Sr2Pt4SnGe3 in P-4m2; DFT-r2SCAN; electrons per atom (filled shells, Ge 4s) 1.6; band centre from the Fermi level (filled shells, Ge 4s) -9.00 eV; electrons per atom (filled shells, Ge 4p) 3.0; band centre from the Fermi level (filled shells, Ge 4p) -3.70 eV
BaMn2FeH8 in P-3; DFT-r2SCAN; electrons per atom (filled shells, H 1s) 1.4; band centre from the valence band top (filled shells, H 1s) -3.92 eV
Np$_{2}$PdNaSe$_{4}$ in Cmcm; DFT-r2SCAN; electrons per atom (filled shells, Pd 4d) 9.2; band centre from the Fermi level (filled shells, Pd 4d) -2.41 eV; electrons per atom (filled shells, Np 6d) 2.1; electrons per atom (filled shells, Np 5f) 4.1; band centre from the Fermi level (filled shells, Np 5f) -0.84 eV; electrons per atom (filled shells, Se 4p) 4.5
cesium hexabromotungstate(IV) in Fm-3m; r2SCAN+U+rVV10; electrons per atom (filled shells, Cs 5p) 6.0; band centre from the valence band top (filled shells, Cs 5p) -6.88 eV; electrons per atom (filled shells, W 5d) 4.3; electrons per atom (filled shells, Br 4p) 5.5; band centre from the valence band top (filled shells, Br 4p) -1.87 eV
C$_{24}$H$_{22}$CuN$_{4}$O$_{4}$ in P-1; r2SCAN+rVV10; electrons per atom (filled shells, C 2p) 2.7; band centre from the valence band top (filled shells, C 2p) -5.36 eV; electrons per atom (filled shells, O 2p) 4.7; band centre from the valence band top (filled shells, O 2p) -4.69 eV
Zn$_{5}$Ba$_{2}$Ge$_{3}$ in Ibam; DFT-r2SCAN; electrons per atom (filled shells, Ba 5p) 6.0; band centre from the Fermi level (filled shells, Ba 5p) -13.49 eV; electrons per atom (filled shells, Zn 3d) 10; band centre from the Fermi level (filled shells, Zn 3d) -7.47 eV; electrons per atom (filled shells, Ge 4s) 1.7; band centre from the Fermi level (filled shells, Ge 4s) -8.35 eV
beta-ZnPrPO in R-3m; DFT-r2SCAN; electrons per atom (filled shells, O 2p) 4.8; band centre from the valence band top (filled shells, O 2p) -3.98 eV
PdCs$_{2}$Cl$_{2}$F$_{2}$ in Cmmm; r2SCAN+rVV10; electrons per atom (filled shells, Cs 5p) 6.0; band centre from the valence band top (filled shells, Cs 5p) -6.72 eV; electrons per atom (filled shells, Pd 4d) 8.6; band centre from the valence band top (filled shells, Pd 4d) -1.40 eV; electrons per atom (filled shells, Cl 3p) 5.5; band centre from the valence band top (filled shells, Cl 3p) -2.06 eV
MnRaF$_{6}$ in R-3m; r2SCAN+U; electrons per atom (filled shells, Mn 3d) 4.6; band centre from the valence band top (filled shells, Mn 3d) -3.31 eV; electrons per atom (filled shells, F 2p) 5.6; band centre from the valence band top (filled shells, F 2p) -1.83 eV
CaBi$_{6}$O$_{20}$P$_{4}$ in P-1; DFT-r2SCAN; electrons per atom (filled shells, O 2p) 5.0; band centre from the valence band top (filled shells, O 2p) -2.68 eV
Mo$_{3}$KSe$_{3}$ in P6$_{3}$/m; DFT-r2SCAN; electrons per atom (filled shells, K 3p) 6.0; band centre from the Fermi level (filled shells, K 3p) -15.26 eV; electrons per atom (filled shells, Mo 4d) 5.1; band centre from the Fermi level (filled shells, Mo 4d) -3.31 eV; electrons per atom (filled shells, Se 4p) 4.6; band centre from the Fermi level (filled shells, Se 4p) -4.07 eV
pyrite-type CdSe$_{2}$; r2SCAN+rVV10; electrons per atom (filled shells, Cd 4d) 10; band centre from the valence band top (filled shells, Cd 4d) -8.65 eV; electrons per atom (filled shells, Se 4p) 4.6; band centre from the valence band top (filled shells, Se 4p) -3.27 eV
InBF4 in Pnma; DFT-r2SCAN; electrons per atom (filled shells, F 2p) 5.5; band centre from the valence band top (filled shells, F 2p) -4.48 eV
Zr3Co2Ge3 in Cmcm; DFT-r2SCAN; electrons per atom (filled shells, Zr 4d) 3.1; band centre from the Fermi level (filled shells, Zr 4d) -2.15 eV; electrons per atom (filled shells, Co 3d) 7.9; band centre from the Fermi level (filled shells, Co 3d) -2.00 eV; electrons per atom (filled shells, Ge 4s) 1.3; band centre from the Fermi level (filled shells, Ge 4s) -9.37 eV
Nb$_{3}$Bi$_{7}$O$_{18}$ in P1; DFT-r2SCAN; electrons per atom (filled shells, O 2p) 4.9; band centre from the valence band top (filled shells, O 2p) -2.71 eV
HfY$_{2}$O$_{5}$ in Pnma; DFT-r2SCAN; electrons per atom (filled shells, Y 4d) 1.1; band centre from the valence band top (filled shells, Y 4d) -2.11 eV; electrons per atom (filled shells, Hf 5d) 1.8; band centre from the valence band top (filled shells, Hf 5d) -2.91 eV; electrons per atom (filled shells, O 2p) 4.9; band centre from the valence band top (filled shells, O 2p) -1.67 eV
U$_{2}$MnK$_{2}$Te$_{6}$ in C2/m; r2SCAN+rVV10; electrons per atom (filled shells, K 3p) 6.0; band centre from the Fermi level (filled shells, K 3p) -14.41 eV; electrons per atom (filled shells, Mn 3d) 5.4; band centre from the Fermi level (filled shells, Mn 3d) -3.56 eV; electrons per atom (filled shells, U 6d) 2.4; electrons per atom (filled shells, U 5f) 2.9
SnIn$_{4}$Au$_{3}$Sr$_{2}$ in P-4m2; DFT-r2SCAN; electrons per atom (filled shells, Sn 5s) 1.4; band centre from the Fermi level (filled shells, Sn 5s) -7.49 eV; electrons per atom (filled shells, Sn 5p) 2.8; band centre from the Fermi level (filled shells, Sn 5p) -3.31 eV
CoMgSi$_{2}$O$_{6}$ in C2/c; r2SCAN+U; electrons per atom (filled shells, Co 3d) 7.2; band centre from the valence band top (filled shells, Co 3d) -2.41 eV; electrons per atom (filled shells, Si 3p) 0.9; band centre from the valence band top (filled shells, Si 3p) -5.70 eV; electrons per atom (filled shells, O 2p) 5.2; band centre from the valence band top (filled shells, O 2p) -3.96 eV
ZnRh$_{14}$Fe in Amm2; DFT-r2SCAN; electrons per atom (filled shells, Fe 3d) 6.4; band centre from the Fermi level (filled shells, Fe 3d) -3.72 eV; electrons per atom (filled shells, Rh 4d) 8.2; band centre from the Fermi level (filled shells, Rh 4d) -3.04 eV; electrons per atom (filled shells, Zn 3d) 10; band centre from the Fermi level (filled shells, Zn 3d) -7.21 eV
PtPdCo$_{2}$ in Cmmm; DFT-r2SCAN; electrons per atom (filled shells, Co 3d) 7.6; band centre from the Fermi level (filled shells, Co 3d) -2.73 eV; electrons per atom (filled shells, Pd 4d) 9.3; band centre from the Fermi level (filled shells, Pd 4d) -3.46 eV; electrons per atom (filled shells, Pt 5d) 9.0; band centre from the Fermi level (filled shells, Pt 5d) -3.81 eV
Tl2OsO2F4 in C2/m; DFT-r2SCAN; electrons per atom (filled shells, Tl 6s) 1.9; band centre from the valence band top (filled shells, Tl 6s) -3.03 eV; electrons per atom (filled shells, Tl 6p) 0.4; band centre from the valence band top (filled shells, Tl 6p) -4.52 eV; electrons per atom (filled shells, Os 5d) 5.1; band centre from the valence band top (filled shells, Os 5d) -4.71 eV
Al$_{2}$GaY$_{3}$ in P-3m1; DFT-r2SCAN; electrons per atom (filled shells, Y 4d) 2.2; band centre from the Fermi level (filled shells, Y 4d) -2.20 eV; electrons per atom (filled shells, Ga 4s) 1.2; band centre from the Fermi level (filled shells, Ga 4s) -6.58 eV; electrons per atom (filled shells, Ga 4p) 2.2; band centre from the Fermi level (filled shells, Ga 4p) -2.24 eV
Ga$_{3}$Fe$_{2}$La$_{3}$ in C2/m; DFT-r2SCAN; electrons per atom (filled shells, La 5d) 2.2; band centre from the Fermi level (filled shells, La 5d) -2.02 eV; electrons per atom (filled shells, La 4f) 0.2; band centre from the Fermi level (filled shells, La 4f) -1.24 eV; electrons per atom (filled shells, Fe 3d) 6.8; band centre from the Fermi level (filled shells, Fe 3d) -2.28 eV